SrSn3 [R-3m], r2SCAN structure by r2SCAN + spin-orbit coupling + Boltzmann transport with a constant mean free path (remark: not checked against measurements) → orbital MR (B ⊥ I, Bλ = 100 T nm, three-axis average) 3.9 %, orbital MR (B ⊥ I, Bλ = 1000 T nm, three-axis average) 75 %, longitudinal orbital magnetoresistance Δρ/ρ at Bℓ = 100 T nm, averaged over three axes 1.8 %, longitudinal orbital magnetoresistance Δρ/ρ at Bℓ = 1000 T nm, averaged over three axes 29 %
pair of neutral P and Ga atoms in vacuum, lowest electronic state found, the interaction energy over the bare nuclei's repulsion by scalar-relativistic r2SCAN (remark: not checked against measurements) → screening function of the repulsive pair potential at 0.5 Å 0.0681, screening function of the repulsive pair potential at 0.6 Å 0.0463, screening function of the repulsive pair potential at 0.7 Å 0.0303, screening function of the repulsive pair potential at 0.8 Å 0.0202, screening function of the repulsive pair potential at 0.9 Å 0.0139, screening function of the repulsive pair potential at 1 Å 0.00982
pair of neutral B and Au atoms in vacuum, lowest electronic state found, spin-unrestricted by scalar-relativistic r2SCAN → ⟨S²⟩ value at R = 1.1 Å 0.00, ⟨S²⟩ value at R = 1.2 Å 0.00, ⟨S²⟩ value at R = 1.3 Å 0.00, ⟨S²⟩ value at R = 1.4 Å 0.00, ⟨S²⟩ value at R = 1.5 Å 0.00, ⟨S²⟩ value at R = 1.6 Å 0.00
heavily tungsten-doped β-Ga2O3 (C2/m) with dopants occupying 4.17% of the gallium sites (1.6×10²¹ atoms/cm³), periodic array of neutral dopants, site beside 6 O, at the undoped r2SCAN lattice, site symmetry m, no spin-orbit coupling by r2SCAN (remark: not checked against measurements; one dopant per cell can't show mixed charge states; dopant states pin the Fermi level, so the carrier count is an estimate) → no. of mobile electrons per dopant atom 0.12
reaction Co(acac)3(g) + 2 SiH4(g) → CoSi2(s) + 2 CH3CCH(g) + 3 CH2CO(g) + 3 CO(g) + 15/2 H2(g), acac: acetylacetonate by ωB97M-V with measured sublimation enthalpies and rev-vdW-DF2's formation energy of the solid (remark: this method missed its lab check) → reaction enthalpy at 298 K 9.13 eV
coherent epitaxial Nb film on Ir(110) by rev-vdW-DF2 (remark: the same calculation in r2SCAN+rVV10 missed its lab check on wetting) → energy per atom to add ML 1, referenced to strain-free bulk metal (negative if wetting) -1.06 eV, ΔE per atom for adding monolayer 2 from unstrained bulk metal 0.29 eV, ΔE per atom for adding monolayer 3 from unstrained bulk metal 0.14 eV, γ(1 ML/substrate) − γ(bare substrate), with μ_metal = E_bulk -1.62 J m-2, energy per atom to bury the first monolayer beneath the top substrate layer -0.49 eV
Ta(CH3O)5/Al3Ta(110) (Al termination, CH3 precoverage 7.5 nm⁻²), 1.86 nm² cell by optB88-vdW//rev-vdW-DF2 (remark: a rough estimate, and no saddle; the path's top lies elsewhere) → E_pen through the adlayer (relative to the gas phase) 0.41 eV
(NH2 + H)/Si(100)-(2×1) with one pair on every dimer and all pairs oriented alike along the row, band of the symmetric N-H stretch of NH2 bonded to Si (4 modes per cell) at the reacting site before the step N-H* + MoO2Cl2 → N-MoO2Cl* + HCl, 1.2 nm² cell by r2SCAN+rVV10 → average length of the bonds undergoing the stretching vibration 1.014 angstrom, longitudinal interatomic force constant (Cartesian IFC) of the bond 41.3 eV/Å²
rhombohedral InGaZnO4 (R3m) with Y substituting for 25% of the Ga (3.1×10²¹ dopants per cm³), crystal with Ga and Zn in separate layers, periodic array of neutral dopants, at the undoped r2SCAN lattice, no spin-orbit coupling by r2SCAN (remark: not checked against measurements) → conduction electron group velocity as a fraction of the undoped band's at the filling level for one electron per dopant atom, corrected for folding by the dopant superlattice 1.05, unfolded CB spectral weight at E_F assuming 1 e⁻ per dopant 85 %, Y character of the conduction band at the Fermi level corresponding to one electron per dopant 2.9 %, percentage contribution of the replaced atom to the undoped conduction band, at the level it would fill to if each dopant gave one electron 4.3 %
freestanding Hf0.5Zr0.5O2 membrane with (001) faces and 6 cation layers, derived from the polar oIII polymorph (Pca2_1), polar axis c, Hf and Zr in alternate planes, with 1 × (O replaced by 2 F) on each face per 26 Å² cell, faces named by its polarization as cut by r2SCAN+rVV10 (remark: not checked against measurements; the film left that phase as it relaxed, and what it became depends on the search) → mean cation–F bond length for 2-coordinate F on the positively polarized surface 2.09 angstrom, mean Bader charge of 2-coordinate fluorine at the positively polarised face -0.75 e, mean cation–O bond length for 2-coordinate O on the positively polarized surface 1.96 angstrom, mean Bader charge of 2-coordinate oxygen at the positively polarised face -1.17 e, mean cation–O bond length for 3-coordinate O on the positively polarized surface 2.14 angstrom, mean Bader charge of 3-coordinate oxygen at the positively polarised face -1.33 e
amorphous In-Zn oxide (In:Zn = 1:1), In atom (bonded to 6 O; 3.00 Å from the defect) at interstitial H (charge -1; as a hydroxyl; nearest metals Zn at 2.4 Å, Zn at 2.4 Å, Zn at 2.5 Å, In at 2.7 Å and In at 3.0 Å) by LAK on r2SCAN geometries (remark: such values missed their lab check, which had only other elements; a learned potential made the glass; it may ionize in a larger cell; metals trap two of the electrons, and in HSE06 such forms are almost never as stable as charge +1) → C_Q(¹¹⁵In) -315 MHz
wz-Al0.67Sc0.33N with a cation-site B concentration of 4.17%, stress-free, one quasi-random Al30Sc16B2N48 cell by r2SCAN (remark: not checked against measurements) → cell parameter a 3.266 angstrom, unit-cell edge c 4.937 angstrom
germanium-I, Co(Ge), net spin 1 μB at charge 0 and 2 μB at charge -1 by r2SCAN (remark: may be a broken-symmetry spin state; depends on the cell's size; the carrier changes its orbital on the way; such barriers missed their lab check, and real ones can be far lower) → Marcus-theory energy barrier to electron capture, initial charge 0 0.68 eV, non-radiative hole-capture barrier by Marcus theory, starting from charge state -1 0.18 eV
hydroxylated m-ZrO2(-111) surface (4.5 bridging OH/nm²), reaction O-H* + Ru(EtCp)2 → O-Ru(EtCp)* + EtCpH (Ru(EtCp)2 = bis(ethylcyclopentadienyl)ruthenium) at a full inhibitor layer of butanal (bound by butanal + H* → C4H9O*; 3.0 per nm²), less one molecule per cell,, 1.33 nm² cell, gas at 10 Pa by transition-state theory on r2SCAN+rVV10 (remark: not checked against measurements; an unconfirmed saddle; with estimated vibrations) → Arrhenius activation energy of the reaction from the adsorbed state at 250 °C 2.42 eV, log10 of the prefactor of the reaction from the adsorbed state in s⁻¹ at 250 °C 12.5, log10 of the surface reaction rate constant relative to the adsorbed state, k in s⁻¹, T = 250 °C -10.9, log10 k_r (reverse reaction, k_r in s⁻¹) at 250 °C 13.0, log10 of the probability of reaction per gas-surface collision at 250 °C -19.2
a-InGaO (In:Ga = 1:2), O atom (bonded to 1 In and 2 Ga; to 2 In and 2 Ga without the defect; 2.65 Å from the defect) at an O vacancy holding one H (charge -1; as H on metal; the missing O was bonded to 4 Ga; nearest metals Ga at 1.7 Å, Ga at 2.0 Å, Ga at 2.2 Å, Ga at 2.2 Å and Ga at 3.3 Å) by HSE06 on r2SCAN geometries (remark: such values missed their lab check; a learned potential made the glass; it may ionize in a larger cell; metals trap two of the electrons, and in HSE06 such forms are almost never as stable as charge +1) → ¹⁷O quadrupole coupling C_Q (eQV_zz/h) 5.60 MHz
TiN(001)/m-HfO2(010)/TiN(001) stack with 3.7 excess O nm⁻² and an interstitial H, 2.7 Å inside the electrode from interface 1, 9.4×10¹³ per cm² by PBEsol (remark: one site in one model) → Q_Bader(H) 0.20 e